Calculated properties

Task: estimate the r²SCAN-L result for SrNiZnAl2 (I4mm) (in the SrPtZnAl2 lattice).
Answer: density of electronic states g(E) within roughly 0.2 eV on either side of the Fermi level 0.619 states/eV per atom

Q: What does r²SCAN give for BaAu2As2 (P21/m)?
A: The density of electronic states g(E) within roughly 0.2 eV on either side of the Fermi level is 0.385 states/eV per atom, the Voigt–Reuss–Hill shear modulus is 25.19 GPa, the VRH-averaged elastic modulus E is 68.07 GPa, the ν (Hill average) is 0.351, the longitudinal sound speed in the polycrystalline material is 3.358 km s⁻¹ and the polycrystalline transverse sound velocity is 1.607 km s⁻¹.

Task: estimate the r²SCAN-L result for ordered Zr1.5Ti1.5Te2 (Amm2) (-1% [100] uniaxial strain) (remark: doubtful).
Answer: density of electronic states g(E) within roughly 0.2 eV on either side of the Fermi level 0.528 states/eV per atom

Q: What does r²SCAN give for Hf6PtAl2 (P-62m) ((11-20) in-plane biaxial strain of -2%)?
A: The density of electronic states g(E) within roughly 0.2 eV on either side of the Fermi level is 0.714 states/eV per atom, the energy difference ΔE with respect to the unstrained lattice is 11.87 meV/atom and the half-trace of the in-plane stress tensor (compression negative) is -4.868 GPa.

Task: estimate the rSCAN result for Y2CuGa (Fm-3m).
Answer: density of electronic states g(E) within roughly 0.2 eV on either side of the Fermi level 0.630 states/eV per atom and Fermi-surface average of vF 3.125 10⁵ m/s

Task: estimate the TM result for RuNiRh (I4mm).
Answer: density of electronic states g(E) within roughly 0.2 eV on either side of the Fermi level 1.315 states/eV per atom and Fermi-surface average of vF 3.522 10⁵ m/s

Q: What does PBEsol give for CaPdAg4 (F-43m)?
A: The density of electronic states g(E) within roughly 0.2 eV on either side of the Fermi level is 0.260 states/eV per atom, the Voigt–Reuss–Hill shear modulus is 35.72 GPa, the VRH-averaged elastic modulus E is 95.25 GPa, the elastic constant C11 is 131.9 GPa, the elastic constant C12 is 76.75 GPa and the elastic constant C44 is 42.48 GPa.

Task: estimate the LDA (VWN) result for YCuIn (P6_3/mmc).
Answer: density of electronic states g(E) within roughly 0.2 eV on either side of the Fermi level 0.642 states/eV per atom